Simulation summary

At the RPBE ΔSCF on r²SCAN+rVV10 geometries level, a surface Rh atom (bonded to H and 9 Rh, and to S of the adsorbate; 0.1 Å above the adsorbate-free surface's top heavy atom) beside reacted MeSH (split into CH3S (on Rh) and H (on Rh)) on uncovered (111) face of rhodium (coverage 1.01 per nm²) (remark: its lab check passed, but had no case like this; other products may be lower) shows a core-level Rh 3d5/2 binding energy (from the Fermi level, calibrated to one measured line) of 307.09 eV and a core-level Rh 3d5/2 binding-energy shift (relative to the substrate's own line) of -0.13 eV.